formula  space group  case  method  ionisation energy [eV]
Ge2SiO6  P42/mnm  (110) surface  r²SCAN  8.2